r2SCAN+rVV10 predicts that SiMe3(NMe2) adsorbed on TiN(111), with a full layer of O in the places of the next N (coverage 1.08 per nm², intact) (remark: an idealized termination; a bond of the surface opens) has a closest bonding distance of adsorbate N to surface Ti of 2.11 Å, a largest change in Si–N bond distance upon adsorption of 0.107 Å, a largest change in C–N bond distance upon adsorption of 0.043 Å and a largest change in Si–C bond distance upon adsorption of -0.017 Å.